First-principles data

1. a-InGaZnO (In:Ga:Zn = 3:1:2), O atom (bonded to 3 In and 1 Zn; 2.72 Å from the defect) at interstitial H (charge -1; as H on metal; nearest metals In at 1.9 Å, In at 2.0 Å, Zn at 2.3 Å, Zn at 2.8 Å and In at 3.2 Å): LAK on r2SCAN geometries (remark: such values missed their lab check; a learned potential made the glass; usually not the lowest form at this charge) ¹⁷O NMR quadrupolar coupling parameter C_Q 3.45 MHz
2. loss of one H atom from adsorbed CH3CH(CH3)OH to the Mo(110) surface, leaving CH3CH(CH2)OH* and H*, at a N(CH3)2 precoverage of 4.5 per nm², in-plane cell area 1.12 nm²: harmonic transition-state theory on RPBE//rev-vdW-DF2 (remark: the layer rearranges into a higher form than its reference, and a lower one may exist; may be too fast, as any rise to the separated fragments isn't counted; the reactant is unbound in this method, so this means little) log₁₀ of the forward rate constant kf (s⁻¹) at 200 °C -12.9, log₁₀ of the forward rate constant kf (s⁻¹) at 300 °C -8.9, log₁₀ of the forward rate constant kf (s⁻¹) at 400 °C -6.0